First-principles data

Compound; Space group; Functional; Remark; Result
Cu2O3; Fdd2; r2SCAN+SOC; "The undoped crystal's own electrons and holes change the coefficient by 10 μV/K or more up to 10¹⁸ per cm³ at 300 K, up to 10²⁰ at 600 K and up to 10²¹ at 900 K, and the second set's often at heavier doping and lower temperature too. Those values, of which some even have their sign reversed, hang on the gap, and on giving electrons and holes the same relaxation time. r2SCAN usually makes a gap too narrow. HSE06 gives these bands a gap of 1.52 eV; The holes are so heavy that they may hop rather than move in bands, which the calculation assumes"; "intrinsic Seebeck coefficient along the c axis at room temperature -522 μV K⁻¹; intrinsic Seebeck coefficient along the c axis at 600 K -309 μV K⁻¹; intrinsic Seebeck coefficient along the c axis at 900 K -229 μV K⁻¹"
La2Ag2O2TeSe; P4mm, No. 99; r2SCAN+SOC; -; thermopower S (undoped, T = 900 K) -251 μV K⁻¹
AgI; F-43m; r2SCAN+SOC; -; thermopower S (undoped, T = 900 K) -515 μV K⁻¹
LiYCu2P2; P-3m1, No. 164; r2SCAN+SOC; The undoped crystal's own electrons and holes change the coefficient by 10 μV/K or more up to 10²⁰ per cm³ at 300 K, up to 10²¹ at 600 K and up to 10²¹ at 900 K, and the second set's often at heavier doping and lower temperature too. Those values, of which some even have their sign reversed, hang on the overlap, and on giving electrons and holes the same relaxation time. r2SCAN can close a real gap. HSE06 gives these bands no gap; "thermopower S (undoped, T = 300 K) -8 μV K⁻¹; thermopower S (undoped, T = 600 K) -13 μV K⁻¹; thermopower S (undoped, T = 900 K) -13 μV K⁻¹"
AgCuIn2Te4; I-42m, No. 121; r2SCAN+SOC; The undoped crystal's own electrons and holes change the coefficient by 10 μV/K or more up to 10¹⁸ per cm³ at 300 K, up to 10¹⁹ at 600 K and up to 10²⁰ at 900 K, and the second set's often at heavier doping and lower temperature too. Those values, of which some even have their sign reversed, hang on the gap, and on giving electrons and holes the same relaxation time. r2SCAN usually makes a gap too narrow. HSE06 gives these bands a gap of 0.52 eV; "thermopower S (undoped, T = 300 K) -146 μV K⁻¹; thermopower S (undoped, T = 600 K) -130 μV K⁻¹; thermopower S (undoped, T = 900 K) -116 μV K⁻¹"
Cu2CdSiSe2S2; C2; r2SCAN+SOC; The undoped crystal's own electrons and holes change the coefficient by 10 μV/K or more up to 10¹⁸ per cm³ at 900 K, and the second set's often at heavier doping and lower temperature too. Those values hang on the gap, and on giving electrons and holes the same relaxation time. r2SCAN usually makes a gap too narrow. HSE06 gives these bands a gap of 1.85 eV; "intrinsic thermopower along the most conductive direction at 600 K -595 μV K⁻¹; intrinsic thermopower along the most conductive direction at 900 K -409 μV K⁻¹; 600 K undoped thermopower along the axis of second-highest σ -618 μV K⁻¹; 900 K undoped thermopower along the axis of second-highest σ -405 μV K⁻¹; 600 K undoped thermopower along the axis of third-highest σ -694 μV K⁻¹; 900 K undoped thermopower along the axis of third-highest σ -447 μV K⁻¹"
Ni2In-type CaH2; P6_3/mmc, No. 194; HSE06+SOC; -; thermopower S (undoped, T = 900 K) 229 μV K⁻¹
K2Ag4S3; C2/m, No. 12; HSE06+SOC; -; "thermopower S (undoped, T = 600 K) -52 μV K⁻¹; thermopower S (undoped, T = 900 K) -11 μV K⁻¹"